Simulation summary

DFT-r2SCAN predicts that Nb12AlSi5C6 (P-62m) has a lattice constant a of 5.545 Å, a lattice constant c of 12.61 Å, a density of 6.696 g/cm³ and a mean distance to the nearest neighbour of 2.311 Å.